formula  space group  case  functional  remark  result  measured
CdHgS2  Pca21  -  HSE06@PBE  -  theoretical band-gap energy 1.21 eV  -
BiSb3Te6 (010) surface  No. 8  4.3 Å film  PBEsol  -  surface energy γ 0.24 J m⁻²  -
NbO3Pb  No. 221  -  LDA  -  incompressibility 214 GPa  -
ordered Ba0.5Sr0.5TiO3  No. 225  -  LDA  -  Γ-point frequency of the computational cell's topmost phonon branch 811.5 cm^-1  -
C (carbon)  -  two-dimensional structure  HSE06  doubtful  work function Φ 4.29 eV  -
wurtzite InAs  P63mc  (11-20) surface, 10.7 Å film  LDA  -  electron affinity 4.25 eV  InAs (zincblende, F-43m): electron affinity 4.9 eV (298 K)
NiPtSi2  No. 99  Co on the Pt site, 1 in 8  r²SCAN  -  substitution energy 0.10 eV  -
Sc2O3 (scandium oxide)  No. 12  (100) face, 16.9 Å film  rigid-ion Morse (force field)  -  surface energy γ 1.71 J m⁻²  -
Mo3S8Ti  No. 187  -  LDA  doubtful: it includes the strain energy of another functional's geometry  formation energy per atom -1.13 eV/atom  -
ordered YTa0.5Nb0.5O4  No. 5  neutral O vacancy (site 3 of 4), 24-atom cell  HSE06@PBE  -  theoretical max. energy gap near EF 3.507 eV; theoretical highest occupied to lowest unoccupied eigenvalue gap 1.936 eV  -
AlIn3N6Sc2 (010) surface  No. 12  4.8 Å film  r²SCAN  -  mean nearest-neighbor separation 2.123 Å; film thickness t from the outermost nuclear positions 3.212 Å; shortest nearest-neighbor distance 2.069 Å  -
SSeSn  No. 8  two-dimensional structure, 2 layers  r2SCAN+D3(BJ)  doubtful  electron affinity 5.31 eV  -
TiSi (titanium monosilicide)  No. 65  (010) face, 8.2 Å film  PBEsol  -  work function Φ 3.67 eV  -
PdSeO3 (palladium selenite)  No. 11  two-dimensional structure, 2 layers  optB88-vdW  -  harmonic mean of the directional hole effective masses 1.785 mₑ  -
NaCu3TiSe4  P-43m  -  PBE  -  a-axis lattice constant 5.917 Å  -
MgZnSnGeO6  R3  -  LDA  -  formation energy per atom -2.06 eV/atom  -